{"formula": "reaction Ru(chd)(CO)3* + O* → Ru(CO)3* + cyclo[CH(O)CH2CH2CHCHCH]* on Ru(10-15) precovered with 5.9 O per nm²", "case": "1.69 nm² cell, chd: 1,3-cyclohexadiene", "xc": "optB88-vdW//rev-vdW-DF2", "remark": "the same calculation in rev-vdW-DF2 missed its lab check on clean surfaces' barriers; the barrier may be far too high, as the path may not begin at the reactant's lowest pose; the layer rearranges into a higher form than its reference, and a lower one may exist; the search may have missed a lower arrangement of the layer; the clean surface was searched harder than the layer; only an estimate, as no saddle converged; it binds differently on the clean surface; the clean surface's cell may differ in width; the clean surface's value is doubtful", "change in transition-state energy from the clean surface, with both energies relative to the gas [eV]": 1.70}
{"formula": "reaction Ir(C2H4)2(Cp)* → Ir(cyclo[CCHCHCHCH])(C2H4)2* + H* on Ir(211) precovered with 7.7 NH per nm²", "case": "slab cell with a surface area of 1.82 nm²", "xc": "r²SCAN+rVV10//rev-vdW-DF2", "remark": "the same calculation in rev-vdW-DF2 missed its lab check on clean surfaces' barriers; it binds differently on the clean surface", "change in transition-state energy from the clean surface, with both energies relative to the gas [eV]": 3.91}
{"formula": "decomposition of NH3* to NH2* + H* over Rh(211) in the presence of coadsorbed cyclopentadienyl (Cp) at 1.7 nm⁻²", "case": "slab cell with a surface area of 1.78 nm²", "xc": "r²SCAN+rVV10//rev-vdW-DF2", "remark": "the same calculation in rev-vdW-DF2 missed its lab check on clean surfaces' barriers; the search may have missed a lower arrangement of the layer; the slab's lower magnetic state isn't used; the clean surface's cell may differ in width", "change in transition-state energy from the clean surface, with both energies relative to the gas [eV]": 0.16}
{"formula": "loss of one H atom from adsorbed N2H4 to the Mo(110) surface, leaving NH2NH* and H*, at a (CH3)3CN precoverage of 2.9 per nm²", "case": "slab cell with a surface area of 1.75 nm²", "xc": "RPBE//rev-vdW-DF2", "remark": "the clean surface's cell may differ in width", "change in transition-state energy from the clean surface, with both energies relative to the gas [eV]": 0.80}
{"formula": "reaction Ru(dmbd)(CO)3* → Ru(CH3C(CH2)C(CH2)CH2)(CO)3* + H* on Al-terminated RuAl(100) precovered with 1.2 dmbd per nm²", "case": "1.61 nm² cell, dmbd: 2,3-dimethylbutadiene", "xc": "r²SCAN+rVV10//rev-vdW-DF2", "remark": "the same calculation in rev-vdW-DF2 missed its lab check on clean surfaces' barriers; the barrier may be far too high, as the path may not begin at the reactant's lowest pose; it binds differently on the clean surface", "change in transition-state energy from the clean surface, with both energies relative to the gas [eV]": 0.85}
{"formula": "reaction H2* → 2 H* on Al-terminated Al3Ti(110) precovered with 3.6 N(CH3)2 per nm²", "case": "slab cell with a surface area of 1.4 nm²", "xc": "optB88-vdW//rev-vdW-DF2", "remark": "the same calculation in rev-vdW-DF2 missed its lab check on clean surfaces' barriers; DFT didn't follow the whole path; the clean surface's value is doubtful", "change in transition-state energy from the clean surface, with both energies relative to the gas [eV]": 0.03}
{"formula": "reaction (Cp)* → cyclo[CCHCHCHCH]* + H* on Si-terminated NiSi2(111) precovered with 7.8 O per nm²", "case": "slab cell with a surface area of 1.15 nm²", "xc": "r²SCAN+rVV10//rev-vdW-DF2", "remark": "the same calculation in rev-vdW-DF2 missed its lab check on clean surfaces' barriers; the layer has a lower arrangement that the search missed; the surface itself rearranges; counts from the reactant's rearranged layer; the search may have missed a lower arrangement of the layer; may include a further rebuilding of the surface", "change in transition-state energy from the clean surface, with both energies relative to the gas [eV]": 0.23}
{"formula": "SiH3CH3* → SiH2CH3* + H* step on Si-terminated t-MoSi2(112) at a C6H6 precoverage of 1.8 nm⁻²", "case": "slab cell with a surface area of 1.65 nm²", "xc": "r²SCAN+rVV10//rev-vdW-DF2", "remark": "the same calculation in rev-vdW-DF2 missed its lab check on clean surfaces' barriers; the clean surface's cell may differ in width", "change in transition-state energy from the clean surface, with both energies relative to the gas [eV]": 0.12}
{"formula": "reaction Al(CH3)3* → Al(CH3)2* + CH3* on Al-terminated Al3Ta(110) precovered with 3.6 N(CH3)2 per nm²", "case": "slab cell with a surface area of 1.4 nm²", "xc": "rev-vdW-DF2", "remark": "this method missed its lab check on clean surfaces' barriers; the saddle has no imaginary mode on a rigid slab; the layer rearranges into a higher form than its reference, and a lower one may exist; the barrier may be too low, as DFT didn't follow the whole path; the saddle is mainly another motion than the bond's breaking; it binds differently on the clean surface; the clean surface's value is doubtful", "change in transition-state energy from the clean surface, with both energies relative to the gas [eV]": 1.18}